1. water-solvated [WO(O2)(OH)2(H2O)2] complex, distorted pentagonal bipyramidal, singlet, ligand bound by 2 O; ligand, in any protonation state: peroxide: B3LYP-D4/C-PCM with no outer waters W-O(ligand) coordination bond length 1.948 Å, bond distance between tungsten and the oxo oxygen 1.716 Å, W–OH distance 1.970 Å, length of the shortest W–OH₂ bond 2.214 Å, longest W–OH2 bond length 2.359 Å
2. aqueous [WO2(H3SiO4)(OH)(H2O)2], distorted octahedral, singlet, ligand bound by 1 O, protonated at O ×3; ligand, in any protonation state: silicate: B3LYP-D4/C-PCM with no outer waters W-O(ligand) coordination bond length 1.948 Å, shortest bond length from W to oxo 1.732 Å, longest bond length from W to oxo 1.738 Å, W–OH distance 1.933 Å, length of the shortest W–OH₂ bond 2.311 Å, longest W–OH2 bond length 2.404 Å